Simulation summary

DD-PBE0 run on interstitial oxygen in amorphous In2O3, site geometry at q = 0: peroxide, O(1)–In 2.15, 2.40 Å, O(2)–In 2.20, 2.23, 2.26 Å (remark: a learned potential made the glass; not checked against measurements, and a related check on crystals missed; a single hole may be bound too weakly; one site in one model) finished: (0/1-) CTL below the CBM = 0.16 eV, (1-/2-) CTL below the CBM = 1.19 eV, (0/1-) CTL above the VBM = 2.37 eV, (1-/2-) CTL above the VBM = 1.35 eV
r²SCAN run on the Σ25 (430)[001] symmetric tilt grain boundary in fcc Ag (remark: not checked against measurements; may depend on the cell's size) finished: ideal work of separation = 1.80 J m⁻²
r²SCAN+rVV10//rev-vdW-DF2 run on the reaction CCCC* → 2 C2* on Si-terminated CoSi2(111) (remark: not checked against measurements; the surface itself rearranges) finished: ΔEr (each adsorbed species calculated separately) = 0.26 eV
optB88-vdW//rev-vdW-DF2 run on NH3 adsorbed on Mo(321) (remark: the same calculation in rev-vdW-DF2 missed its lab check) finished: adsorbate binding energy (negative = attractive) = -1.19 eV
HSE06 run on wurtzite aluminum nitride, hydrogen interstitial defect, M_tot = 0 μ_B at q = +1, M_tot = 1 μ_B at q = 0, metastable state at q = +1 (remark: one charge is never the lowest (negative U); the carrier changes its orbital on the way; one vibration describes it poorly; from an extrapolated curve; such barriers missed their lab check, and real ones can be far lower) finished: classical barrier for electron capture at charge state +1 (configuration-coordinate diagram) = 0.20 eV, Eb (Marcus), electron capture, q = +1 = 0.16 eV, Marcus barrier for valence-band hole capture by the 0 charge state = 0.06 eV
r²SCAN+rVV10//rev-vdW-DF2 run on elementary step *CHOH → *COH + *H on the Ni/Si-terminated (010) facet of NiSi in the cell setting with b < a < c (remark: not checked against measurements) finished: ΔEr (each adsorbed species calculated separately) = 0.30 eV
r²SCAN+rVV10//rev-vdW-DF2 run on reaction Ru(EtCp)(dmpd)* → Ru(dmpd)* + (EtCp)* on Ru(0001) precovered with 3.8 NH per nm², 1.59 nm² cell, dmpd: 2,4-dimethylpentadienyl (remark: the same calculation in rev-vdW-DF2 missed its lab check on clean surfaces' barriers; any barrier to entering the layer is left out; the saddle is mainly another motion than the bond's breaking) finished: transition-state energy relative to the gas-phase reactant = -0.03 eV
HSE06 on r²SCAN geometries run on amorphous indium gallium zinc oxide with an atomic ratio of In:Ga:Zn = 1:1:2, Zn atom (bonded to 4 O; 3.07 Å from the defect) at an O vacancy holding one H (charge -1; as H on metal; the missing O was bonded to 2 Ga and 1 Zn; nearest metals In at 1.8 Å, Zn at 2.1 Å, Ga at 2.7 Å, In at 3.0 Å and Ga at 3.1 Å) (remark: such values missed their lab check; a learned potential made the glass; it may ionize in a larger cell; metals trap two of the electrons, and in HSE06 such forms are almost never as stable as charge +1) finished: ⁶⁷Zn quadrupole coupling constant (C_Q) = -19.4 MHz
harmonic transition-state theory on r²SCAN+rVV10//rev-vdW-DF2 run on CH3NH2 dissociation into CH3 and NH2 on the Si-terminated (011) surface of MnP-type RhSi (lattice axes b < a < c) (remark: the same calculation in rev-vdW-DF2 missed its lab check on barriers) finished: base-10 logarithm of the forward reaction rate constant in s⁻¹ at 200 °C = -6.1, base-10 logarithm of the forward reaction rate constant in s⁻¹ at 300 °C = -2.7, base-10 logarithm of the forward reaction rate constant in s⁻¹ at 400 °C = -0.3, log10 of the reverse rate constant in s⁻¹ at 300 °C, per site at unit coverages = -11.6, log10 of the probability of reaction per surface impingement from the gas at 300 °C = -5.9
scalar-relativistic CCSD(T) run on isolated neutral Si–Ir atom pair, lowest electronic state found, head-on collision, vs. center-of-mass energy (remark: not checked against measurements; lacks spin-orbit coupling, which matters here) finished: minimum interatomic separation R_min in a collision at 1 eV = 1.623 Å, minimum interatomic separation R_min in a collision at 3 eV = 1.571 Å, minimum interatomic separation R_min in a collision at 10 eV = 1.449 Å, minimum interatomic separation R_min in a collision at 30 eV = 1.271 Å, minimum interatomic separation R_min in a collision at 100 eV = 1.035 Å, minimum interatomic separation R_min in a collision at 300 eV = 0.805 Å
r²SCAN + T-matrix and Boltzmann transport run on α-beryllia, carbon substituting for beryllium, 1E20 defects/cm3 of charge -4, C shifted off its lattice site (interstitial-like, adjacent vacancy), no phonon scattering by carriers, direction-averaged (remark: this method missed its lab check on dopants that give free carriers; the defect's scattering is probably a little low) finished: lattice thermal conductivity at room temperature with defect scattering from force-constant changes only = 93.1 W/mK
ωB97M-V//ωB97X-D3(BJ) run on reaction GeFI3(g) + e⁻ → GeFI2(g) + I⁻(g) (remark: not checked against measurements) finished: Eth (thermochemical, 0 K) = -0.62 eV
HSE06 run on InGaZnO4 (IGZO) (P2/m), lithium substituting for zinc neighboring a hydrogen interstitial defect, Ga and Zn ordered in rows, charge +1, spin 1/2, about C1 symmetry, nucleus: Ga with 5 O at 1.85 to 2.11 Å, 1.97 Å from the atom with the most spin (remark: the isotropic part lacks core polarization) finished: gallium-69 hyperfine parameter along the principal axis of weakest coupling = -60.4 MHz, ⁶⁹Ga principal hyperfine coupling constant (second largest in magnitude) = -62.3 MHz, ⁶⁹Ga principal hyperfine coupling constant (largest in magnitude) = -64.5 MHz
PBEsol + Landauer transport run on fcc Ir(111)/rocksalt HfN(001)/fcc Ir(111) heterostructure with a HfN thickness of 4 atomic planes, stack listed bottom to top, 5:3:5 surface unit cells, maximum strain 2.7%, twist between close-packed rows of successive crystals 14° then 14°, leads aligned (remark: the same calculation in r2SCAN missed its lab check on sharp joins of pure metals; an idealized interface) finished: specific resistance = 19.5 fΩ m², average probability of electron reflection = 97.4 %, G/A (Landauer) = 0.04991 ×10¹⁵ S/m²
r²SCAN+rVV10 run on Ni/θ-TaN(0001) (single adatom, clean Ta-terminated surface), not reacted with the substrate (remark: this method missed its lab check; the program warned about an electronic state; the slab's magnetism may be an artefact) finished: Eb = E_slab + E_atom − E_slab+atom = 4.96 eV
PBE0-D3(BJ)//ωB97X-D3(BJ) run on reaction of MoO2I2 with HCOOH to form MoO2(HCOO)I and HI in the gas phase (remark: the same calculation in ωB97M-V missed its lab check on activation energies) finished: ΔH‡(298 K) relative to separated reactants on the singlet surface = 47.9 kJ mol⁻¹
LAK on r²SCAN geometries run on amorphous indium gallium zinc oxide with an atomic ratio of In:Ga:Zn = 2:3:1, O atom (bonded to 1 In, 1 Ga and 2 Zn; 2.43 Å from the defect) at an O vacancy holding one H (charge -1; as H on metal; the missing O was bonded to 1 In and 2 Ga; nearest metals Ga at 1.8 Å, Ga at 1.8 Å, In at 2.1 Å, Ga at 3.6 Å and Ga at 3.6 Å) (remark: such values missed their lab check; a learned potential made the glass; it may ionize in a larger cell; metals trap two of the electrons, and in HSE06 such forms are almost never as stable as charge +1) finished: C_Q(¹⁷O) = 3.90 MHz
DD-PBE0 run on oxygen interstitial defect in amorphous In-Ga-Zn oxide of metal composition In:Ga:Zn = 4:2:3, at a site where it rests at charge 0 as a peroxide ion, with O bonded to Ga at 1.96 Å, Zn at 2.07 Å, and O bonded to Zn at 2.19 Å, In at 2.29 Å, In at 2.37 Å, Fermi level at the conduction band minimum, against ½O2 (remark: a learned potential made the glass; not checked against measurements, and a related check on crystals missed; one site in one model) finished: energy required to form the defect in charge state 0 = 0.77 eV, energy required to form the defect in charge state -2 = -0.83 eV
LAK + Boltzmann transport with a constant mean free path run on titanium germanide (Ti6Ge5) (Ibam), geometry optimized at the r²SCAN level, axis convention c < a < b (remark: the same calculation in r2SCAN missed its lab check; the mean Hall coefficient's sign depends on the scattering that is assumed; so anisotropic that a polycrystal's value can lie far from the mean) finished: ordinary RH (B ∥ a, B → 0, 295 K) = 2.36 ×10⁻¹⁰ m³/C, ordinary RH at 295 K (H ∥ b, low-field limit, negative if electron-like) = -0.138 ×10⁻¹⁰ m³/C, ordinary part of the weak-field Hall coefficient at 295 K for H//c (RH < 0 if electron-like) = -3.67 ×10⁻¹⁰ m³/C, ordinary RH at 295 K (low-field limit, directional average, negative if electron-like) = -0.483 ×10⁻¹⁰ m³/C
ωB97M-V//ωB97X-D3(BJ) run on gaseous Zn(NiPr2), name: (diisopropylamido)zinc (remark: not checked against measurements; a ground state's spin is unsure; the ion is at best metastable) finished: IE_ad = 6.97 eV
B2GP-PLYP-D3(BJ)//ωB97X-D3(BJ) run on gas-phase EI fragmentation BFCl2 + e⁻ → [BCl2]⁺ + F + 2e⁻ (remark: not checked against measurements) finished: Eth (thermochemical, 0 K) = 14.33 eV
rev-vdW-DF2 run on SiH2OH adsorbed on Si-terminated hexagonal MoSi2(10-11) (remark: this method missed its lab check; the surface itself rearranges; some starts fell apart, so it may be short-lived) finished: formation energy E_f with respect to gaseous H2O, SiH4 and H2 = -1.87 eV
r²SCAN+rVV10 run on Ni3 cluster adsorbed on monolayer WSe2, most stable horizontal arrangement (remark: the flat form isn't level) finished: smallest Ni-Ni separation within the cluster = 2.38 Å, shortest adsorbate–Se(surface) distance = 2.20 Å, net Bader charge of the cluster = 0.21 e, cluster net spin magnetic moment from Hirshfeld analysis = 0.0 μ_B, cluster/support interaction energy with the isolated cluster kept at its adsorbed geometry (positive for attraction) = 4.50 eV
HSE06 run on W-substituted orthorhombic Pca2_1 Hf0.5Zr0.5O2 (W on 6.25% of cation sites) compensated by vacancies on 3.12% of cation sites, unstressed, disorder represented by a single Zr15Hf14W2O64 quasirandom cell (remark: not checked against measurements) finished: a = 5.273 Å, unit-cell edge b = 5.027 Å, c-axis lattice parameter = 5.063 Å